Computed values

We ran r2SCAN+rVV10, against HSE06's band edges on Te on I's site in ZnI2 (I41/acd) and found that its ionization energy of the deepest defect level, measured from the nearer band edge is 1.81 eV, its donor level below the CBM is 3.28 eV and its dopant acceptor ionisation energy from the valence-band edge is 1.81 eV. When the (010) facet of GaK$_{3}$Sb$_{2}$ (Ibam) is calculated with r2SCAN+rVV10, the E$_{vac}$ − E$_{VBM}$ is 2.72 eV. We ran DFT (r2SCAN) on Al$_{3}$CuY$_{2}$ (P6$_{3}$/mmc) and found that its formation energy per atom is -0.50 eV per atom. We ran G0W0@r2SCAN on NaGaO2 (Pnma) and found that its theoretical difference between the direct and fundamental G0W0 band gaps without excitonic effects is 0.01 eV. When ThGe (P6$_{3}$/mmc) is calculated with DFT (r2SCAN), the shear modulus μ is 43 GPa and the Young's modulus of elasticity is 112 GPa. When Zn2AuInTe4 (I-42m) is calculated with HSEsol, the magnetization M is 0.00 μB/atom. When the (001) facet of wulfenite (MoPbO$_{4}$) (I4$_{1}$/a) is calculated with r2SCAN+rVV10, the E$_{vac}$ − E$_{VBM}$ is 7.22 eV. We ran a learned potential, on a structure that the potential relaxed and DFT didn't on Ti$_{7}$CaO$_{6}$ (C2) and found that its equilibrium volume V$_{0}$ from ML force field relaxation only (no DFT relaxation) is 12.16 Å3/atom, its formation energy from a machine-learning potential on its own relaxed structure without DFT relaxation is -2.390 eV per atom and its ML-potential decomposition energy (negative if stable, structure relaxed by the potential and not by DFT) is 102 meV atom⁻¹. We ran DFT (r2SCAN) on AcFe9Si4 (I4/mcm) and found that its atomic volume is 13.9 Å3/atom. When the (113) surface of Y2Ge5 (Pmmn) is calculated with DFT (r2SCAN), the electron work function is 3.97 eV. We ran hybrid DFT (HSE06) on TaScSr$_{2}$Si$_{2}$O$_{10}$ (P-1) and found that its theoretical bandgap is 5.56 eV. We ran PET-MAD on Nb$_{2}$CaO$_{4}$ (Cmm2) (temperature: 1200) and found that its thermal expansion anisotropy (α$_{max}$ − α$_{min}$ along the cell axes) from 300 K to 1200 K in MD with a universal potential is 3.6 ×10⁻⁶ K⁻¹. We ran DFT (PBEsol) on Al$_{23}$O$_{7}$ (P3m1) and found that its average surface energy of the equilibrium crystal shape is 0.62 J m⁻², its percentage area of the main crystallographic form in the equilibrium habit is 65 %, its degree of flatness of the equilibrium particle shape is 3.49, its particle elongation (Gibbs–Wulff construction) is 1, its sphericity of the Wulff shape is 0.69 and its E$_{form}$ (5 nm NP) is -1.034 eV per atom. We ran r2SCAN+rVV10 on TiIn$_{2}$O$_{5}$ (Pnma) and found that its shear modulus μ is 82 GPa and its Young's modulus of elasticity is 216 GPa. When Sc$_{2}$Ba$_{2}$O$_{5}$ (P4/mbm) is calculated with DFT (r2SCAN), the bulk modulus B$_{0}$ is 111 GPa. We ran the study of doping limits (r2SCAN, against HSE06's band edges) on GaBeSiN$_{3}$ (P2$_{1}$) and found that its p-type doping limit above the VBM is 1.99 eV and its n-type pinning energy below the CBM is 2.25 eV. When the (311) surface of Au3NbTe4 (P-43m) is calculated with r2SCAN+rVV10 (remark: may be polar), the surface energy σ is 0.57 J m⁻². When Al$_{4}$AsP$_{3}$ (P-43m) is calculated with DFT (r2SCAN), the magnetization M is 0.00 μB/atom. We ran DFT (r2SCAN) on the (011) facet of Pb$_{3}$Pd$_{5}$ (P2/c) and found that its surface energy σ is 0.82 J m⁻². When BaSiO$_{3}$ (P2$_{1}$2$_{1}$2$_{1}$) is calculated with hybrid DFT (HSE06), the theoretical bandgap is 6.38 eV. We ran DFT (r2SCAN) on YBiAl2O6 (P21/m) and found that its bulk modulus B$_{0}$ is 199 GPa. We ran DFT (r2SCAN) on Ca2Th2C5 (Pbam) and found that its theoretical bandgap is 0.00 eV. When CuNiZrSc$_{7}$Ge$_{6}$ (P-1) is calculated with DFT (r2SCAN), the magnetization M is 0.00 μB/atom. When VTaO$_{4}$ (I4$_{1}$md) is calculated with hybrid DFT (HSE06), the theoretical bandgap is 2.75 eV. We ran DFT (r2SCAN) on the (101) surface of ScWOs (Imma) and found that its surface energy σ is 2.68 J m⁻². We ran DFT (r2SCAN) on Tb6ThSe8 (Cmcm) and found that its atomic volume is 25.1 Å3/atom. We ran r2SCAN+rVV10 on Sc$_{2}$NCl$_{2}$ (P-3m1) and found that its magnetization M is 0.00 μB/atom. We ran DFT (r2SCAN) on Fe$_{4}$LiB$_{4}$ (P4$_{2}$/n) and found that its atomic volume is 10.0 Å3/atom. When Nb$_{2}$SrSe$_{4}$ (P2$_{1}$2$_{1}$2$_{1}$) is calculated with r2SCAN+rVV10, the formation energy per atom is -1.41 eV per atom. When the (100) facet of Nb$_{4}$N$_{5}$ (I4/m) is calculated with DFT (r2SCAN), the surface energy σ is 1.79 J m⁻². When WTi$_{3}$Sc$_{4}$N$_{8}$ (R-3m) is calculated with DFT (r2SCAN), the atomic volume is 10.3 Å3/atom. When Ta$_{2}$Hf$_{3}$Si$_{6}$S (Pmmn) is calculated with DFT (r2SCAN), the atomic volume is 16.0 Å3/atom.